We ran r2SCAN meta-GGA on the sodium chromium tin selenide Na2Cr2SnSe6 (space group C2/m, #12) and found that its m_e* is 1.30 m_0. We ran r2SCAN+rVV10 on wurtzite-stannite Ag2HgSnS4 and found that its m_e* is 0.10 m_0. When Sr2CoNpO6 (space group P21/c) is calculated with r2SCAN+U, the m_e* is 9.90 m_0. When Cu2 Fe1 O7 Sr2 Y1 (space group Ima2, #46) is calculated with r2SCAN+U, the m_e* is 1.10 m_0. When LiAuIn2Te4 (space group I-42m) is calculated with r2SCAN+rVV10, the m_e* is 0.11 m_0. We ran r2SCAN+rVV10 on Na3 Pu2 Sb1 Te6 (space group C2/m, #12) and found that its m_e* is 14.00 m_0. When the sodium manganese hafnium sulfide Na2MnHfS4 (space group P2/m, #10) is calculated with r2SCAN meta-GGA, the m_e* is 0.61 m_0. We ran r2SCAN meta-GGA on U2Sn2S7 (space group Imm2) and found that its m_e* is 13.00 m_0.